Computed values

PBEsol, from the Fermi surface run on Sc2Pt3Si2 (space group Pbam) finished: mean intraband plasma frequency = 1.75 eV
GGA-PBEsol run on fluorite-type NbH₂ finished: logarithmic average phonon frequency ω_log = 22.8 meV, intrinsic London penetration depth = 39 nm, intrinsic coherence length ξ0 = 1438 nm, λ⟨ω²⟩ = 1023 meV²
r²SCAN run on BaPtAl₃ (space group I4mm, No. 107) finished: enthalpy of formation = -0.65 eV/atom
r2SCAN+rVV10, harmonic run on Cs2LiScI6 (space group Fm-3m) finished: r2SCAN+rVV10 maximum phonon frequency ω_max = 235 1/cm, largest imaginary phonon frequency from dispersion-corrected r2SCAN (given as negative, 0 if none) = 0 1/cm, r2SCAN+vdW frequency of the lowest optical mode at Γ (imaginary modes shown as negative) = 4 1/cm, wavenumber of the octahedral tilting phonon from r2SCAN with van der Waals interactions (negative when imaginary) = 3.6 1/cm
PBEsol with the coupling to phonons run on Hf₂PdH₂ (space group I4/mmm, No. 139) finished: linear specific heat coefficient = 14.51 mJ/(mol K²)
HSE run on Li₂PbO₃ (space group C2/c, No. 15) finished: atomic volume = 10.6 Å³/atom
r2SCAN+rVV10 run on Tl₂CdSnSe₄ (space group I-42m, No. 121) (remark: without LO-TO splitting) finished: top zone-centre optical mode = 241 1/cm
r²SCAN run on CeRuC₂ (space group Cmcm, No. 63) finished: ρ = 8.24 g/cc, decomposition energy (negative if stable) = -42 meV per atom, cohesion energy = 6.68 eV/atom, density of states at the Fermi level = 0.50 per eV per atom
r2SCAN+rVV10 run on half-Heusler LiMgSb (space group F-43m, No. 216) finished: enthalpy of formation = -0.68 eV/atom
r²SCAN run on ordered Mg₀.₇₅Cd₀.₂₅S (space group P-43m, No. 215) finished: net spin moment = 0.00 Bohr magnetons per atom
GGA-PBEsol run on Heusler Ni2HfAl (space group Fm-3m) finished: PBEsol (∂P/∂T)_V at room temperature = 5.54 MPa/K
r²SCAN run on Ti₃InN (space group Pm-3m, No. 221) finished: net spin moment = 0.00 Bohr magnetons per atom